surface reaction SiH3CH3_ad → SiH2CH3_ad + H_ad on Si-terminated TaSi2(10-12) in the presence of 7.9 coadsorbed Br per nm², 1.53 nm² surface supercell
functional: harmonic transition-state theory on optB88-vdW//rev-vdW-DF2
remark: the same calculation in rev-vdW-DF2 missed its lab check on clean surfaces' barriers; the layer has a lower arrangement that the search missed; the surface itself rearranges; the layer rearranges into a higher form than its reference, and a lower one may exist; may include a further rebuilding of the surface; only an estimate, as no saddle converged
log10 of the reaction probability per collision from the gas (300 °C, if the layer doesn't block it): -11.5

N2H4* → 2 NH2* on acac-precovered Ir(211) (1.6 acac/nm²), 1.82 nm² cell, acac: acetylacetonate
functional: harmonic transition-state theory on rev-vdW-DF2
remark: this method missed its lab check on clean surfaces' barriers; the layer has a lower arrangement that the search missed; the layer rearranges into a higher form than its reference, and a lower one may exist; the search may have missed a lower arrangement of the layer; any barrier to entering the layer is left out
log10 of the reaction probability per collision from the gas (300 °C, if the layer doesn't block it): 0.0

reaction N2H4* → 2 NH2* on Rh(211) precovered with 1.7 (MeCp) per nm², 1.78 nm² surface supercell
functional: harmonic transition-state theory on rev-vdW-DF2
remark: this method missed its lab check on clean surfaces' barriers; the layer has a lower arrangement that the search missed; any barrier to entering the layer is left out
log10 of the reaction probability per collision from the gas (300 °C, if the layer doesn't block it): 0.0

loss of one H atom from adsorbed HCOOH to the Ru(0001) surface, leaving COOH* and H*, at a fluorine precoverage of 11.8 atoms per nm², 1.02 nm² surface supercell
functional: harmonic transition-state theory on optB88-vdW//rev-vdW-DF2
remark: the same calculation in rev-vdW-DF2 missed its lab check on clean surfaces' barriers; any barrier to entering the layer is left out
log10 of the reaction probability per collision from the gas (300 °C, if the layer doesn't block it): -7.2

reaction Ti(N(CH3)2)2Cl2* → Ti(N(CH3)2)Cl2* + N(CH3)2* on Al-terminated γ-TiAl(110) precovered with 6.6 H per nm², 1.37 nm² surface supercell
functional: harmonic transition-state theory on optB88-vdW//rev-vdW-DF2
remark: the same calculation in rev-vdW-DF2 missed its lab check on clean surfaces' barriers; counts from the reactant's rearranged layer; may be too fast, as any rise to the separated fragments isn't counted
log10 of the reaction probability per collision from the gas (300 °C, if the layer doesn't block it): 0.0

reaction Ru(C6H6)(chd)* → Ru(cyclo[CH2CHCHCHCHCH])(C6H6)* + H* on Al-terminated RuAl(100) precovered with 1.2 chd per nm², 1.61 nm² cell, chd: 1,3-cyclohexadiene
functional: harmonic transition-state theory on RPBE//rev-vdW-DF2
remark: may be too fast, as any rise to the separated fragments isn't counted
log10 of the reaction probability per collision from the gas (300 °C, if the layer doesn't block it): -20.8

reaction MoCp(CO)2(NO)* → Mo(cyclo[CCHCHCHCH])(CO)2(NO)* + H* on Mo(110) precovered with 9.1 CO per nm², 1.75 nm² surface supercell
functional: harmonic transition-state theory on r²SCAN+rVV10//rev-vdW-DF2
remark: the same calculation in rev-vdW-DF2 missed its lab check on clean surfaces' barriers; the barrier may be too high, as the path starts above the reactants' lowest state; the layer rearranges into a higher form than its reference, and a lower one may exist; any barrier to entering the layer is left out; may be too fast, as any rise to the separated fragments isn't counted
log10 of the reaction probability per collision from the gas (300 °C, if the layer doesn't block it): 0.0

the reaction Sc(N(CH3)2)3* → Sc(N(CH3)2)2* + N(CH3)2* on Al/Sc-terminated Al3Sc(111) precovered with 6.9 CH3 per nm², 2.03 nm² cell
functional: harmonic transition-state theory on RPBE//rev-vdW-DF2
remark: getting through the layer probably has a higher barrier; may be too fast, as any rise to the separated fragments isn't counted
log10 of the reaction probability per collision from the gas (300 °C, if the layer doesn't block it): -30.6

RuO4(ad) → RuO3(ad) + O(ad) on RuSi(110) (CsCl prototype, Ru/Si-terminated) with CH3 precoverage 7.2 nm⁻², 0.97 nm² surface supercell
functional: harmonic transition-state theory on rev-vdW-DF2
remark: this method missed its lab check on clean surfaces' barriers; the surface itself rearranges; no saddle, and the path may rise further; may be too fast, as any rise to the separated fragments isn't counted
log10 of the reaction probability per collision from the gas (300 °C, if the layer doesn't block it): 0.0

dissociation of adsorbed Ni(CH2CHCH2)2 into adsorbed Ni(CH2CHCH2)(CH2CHCH) and adsorbed H on Ni-terminated δ-Ni2Si(100), axes ordered b < a < c, at a N(CH3)2 precoverage of 2.9 nm⁻², 1.05 nm² surface supercell
functional: harmonic transition-state theory on optB88-vdW//rev-vdW-DF2
remark: the same calculation in rev-vdW-DF2 missed its lab check on clean surfaces' barriers; the layer rearranges into a higher form than its reference, and a lower one may exist; may be too fast, as any rise to the separated fragments isn't counted
log10 of the reaction probability per collision from the gas (300 °C, if the layer doesn't block it): -1.2

surface reaction Si3H8* → SiH3SiHSiH3* + H* over MnP-structured RhSi(011), Si-terminated, axes b < a < c, with a preadsorbed Cl density of 8.8 per nm², 1.58 nm² surface supercell
functional: harmonic transition-state theory on RPBE//rev-vdW-DF2
remark: the barrier may be far too high, as the path may not begin at the reactant's lowest pose; the layer rearranges into a higher form than its reference, and a lower one may exist; the barrier may be too low, as DFT didn't follow the whole path
log10 of the reaction probability per collision from the gas (300 °C, if the layer doesn't block it): -24.9

reaction Ni(CH2CHCH2)(Cp)* → Ni(Cp)* + CH2CHCH2* on Ni/Si-terminated NiSi(111) precovered with 7.8 Ni per nm², 1.16 nm² surface supercell
functional: harmonic transition-state theory on RPBE//rev-vdW-DF2
remark: the barrier may be far too high, as the top wasn't joined to the reactant; a lower path, on which other bonds change too, may exist; no saddle, as the path falls straight to the products; may be too fast, as any rise to the separated fragments isn't counted
log10 of the reaction probability per collision from the gas (300 °C): 0.0

reaction AlH3(N(CH3)3)* → AlH3* + N(CH3)3* on Al/Ir-terminated IrAl(110) precovered with 3.9 Al per nm², 1.02 nm² surface supercell
functional: harmonic transition-state theory on RPBE//rev-vdW-DF2
remark: the barrier may be far too high, as the path may not begin at the reactant's lowest pose; only an estimate, as no saddle converged; may be too fast, as any rise to the separated fragments isn't counted
log10 of the reaction probability per collision from the gas (300 °C): 0.0

SiH3CH3(ads) → SiH2CH3(ads) + H(ads) on WSi2(112) (tetragonal, Si termination, Br precoverage 6.4 nm⁻²), 1.24 nm² surface supercell
functional: harmonic transition-state theory on optB88-vdW//rev-vdW-DF2
remark: the same calculation in rev-vdW-DF2 missed its lab check on clean surfaces' barriers; the layer has a lower arrangement that the search missed; the surface itself rearranges
log10 of the reaction probability per collision from the gas (300 °C, if the layer doesn't block it): -10.8

the reaction SiH2Cl2* → SiHCl2* + H* on Si-terminated C54-TiSi2(111) precovered with 3.7 N(CH3)2 per nm², 1.36 nm² cell
functional: harmonic transition-state theory on r²SCAN+rVV10//rev-vdW-DF2
remark: the same calculation in rev-vdW-DF2 missed its lab check on clean surfaces' barriers; the layer rearranges into a higher form than its reference, and a lower one may exist; any barrier to entering the layer is left out
log10 of the reaction probability per collision from the gas (300 °C, if the layer doesn't block it): -4.6

dissociative step Si2Cl6* → 2 SiCl3* on the Si-terminated CoSi2(111) slab precovered to 8.1 Cl nm⁻², 1.12 nm² surface supercell
functional: harmonic transition-state theory on optB88-vdW//rev-vdW-DF2
remark: the same calculation in rev-vdW-DF2 missed its lab check on clean surfaces' barriers; the barrier may be too high, as the path starts above the reactants' lowest state; the layer rearranges into a higher form than its reference, and a lower one may exist; only an estimate, as no saddle converged; may be too fast, as any rise to the separated fragments isn't counted; further bonds break past the saddle
log10 of the reaction probability per collision from the gas (300 °C, if the layer doesn't block it): -52.6

reaction Mo((CH3)3CN)2(N(CH3)2)2* → Mo((CH3)3CN)2(N(CH3)2)* + N(CH3)2* on Si-terminated tetragonal MoSi2(112) precovered with 1.8 (CH3)3CN per nm², 1.65 nm² surface supercell
functional: harmonic transition-state theory on r²SCAN+rVV10//rev-vdW-DF2
remark: the same calculation in rev-vdW-DF2 missed its lab check on clean surfaces' barriers; the barrier may be far too high, as the path may not begin at the reactant's lowest pose; the surface itself rearranges; the layer rearranges into a higher form than its reference, and a lower one may exist; may be too fast, as any rise to the separated fragments isn't counted
log10 of the reaction probability per collision from the gas (300 °C, if the layer doesn't block it): -4.4

the reaction AlH(CH3)2* → AlH(CH3)* + CH3* on Al-terminated Al3Ta(110) precovered with 8.6 CH3 per nm², 1.4 nm² cell
functional: harmonic transition-state theory on r²SCAN+rVV10//rev-vdW-DF2
remark: the same calculation in rev-vdW-DF2 missed its lab check on clean surfaces' barriers; the layer has a lower arrangement that the search missed; the surface itself rearranges; the layer rearranges into a higher form than its reference, and a lower one may exist; any barrier to entering the layer is left out; only an estimate, as no saddle converged; may be too fast, as any rise to the separated fragments isn't counted; a reactant or product has no intact minimum
log10 of the reaction probability per collision from the gas (300 °C, if the layer doesn't block it): -6.8

reaction Cu(P(CH3)3)(acac)* → Cu(P(CH3)3)* + acac* on Al-terminated θ-CuAl2(001) precovered with 15.9 Al per nm², 1.83 nm² cell, acac: acetylacetonate
functional: harmonic transition-state theory on optB88-vdW//rev-vdW-DF2
remark: the same calculation in rev-vdW-DF2 missed its lab check on clean surfaces' barriers; the saddle has no imaginary mode on a rigid slab; may be too fast, as any rise to the separated fragments isn't counted
log10 of the reaction probability per collision from the gas (300 °C): 0.0

loss of one Cl atom from adsorbed ZnCl2 to the W(110) surface, leaving ZnCl* and Cl*
functional: harmonic transition-state theory on rev-vdW-DF2
remark: this method missed its lab check on barriers; no saddle was found on the path
log10 of the reaction probability per collision from the gas (300 °C): 0.0

the reaction AlI3* → AlI2* + I* on Al-terminated Al3Ti(110) precovered with 3.6 N(CH3)2 per nm², 1.4 nm² cell
functional: harmonic transition-state theory on optB88-vdW//rev-vdW-DF2
remark: the same calculation in rev-vdW-DF2 missed its lab check on clean surfaces' barriers; the barrier may be too high, as the path starts above the reactants' lowest state; the saddle has no imaginary mode on a rigid slab; the layer rearranges into a higher form than its reference, and a lower one may exist; may be too fast, as any rise to the separated fragments isn't counted
log10 of the reaction probability per collision from the gas (300 °C, if the layer doesn't block it): -1.9

adsorbed Ni(CH2CHCH2)2 splitting into adsorbed Ni(CH2CHCH2) and adsorbed CH2CHCH2 on the Si-terminated (111) facet of NiSi2, precovered with 5.2 CH2CHCH2 nm⁻², 1.15 nm² surface supercell
functional: harmonic transition-state theory on rev-vdW-DF2
remark: this method missed its lab check on clean surfaces' barriers; the layer has a lower arrangement that the search missed; the layer rearranges into a higher form than its reference, and a lower one may exist; the search may have missed a lower arrangement of the layer; any barrier to entering the layer is left out; may be too fast, as any rise to the separated fragments isn't counted
log10 of the reaction probability per collision from the gas (300 °C, if the layer doesn't block it): -8.8

the reaction Ni(CH2CHCH2)(Cp)* → Ni(CH2CHCH)(Cp)* + H* on Al/Ni-terminated NiAl(110) precovered with 22.4 Ni per nm², 0.94 nm² cell
functional: harmonic transition-state theory on RPBE//rev-vdW-DF2
remark: the surface itself rearranges; the layer rearranges into a higher form than its reference, and a lower one may exist; only an estimate, as no saddle converged; may be too fast, as any rise to the separated fragments isn't counted
log10 of the reaction probability per collision from the gas (300 °C): 0.0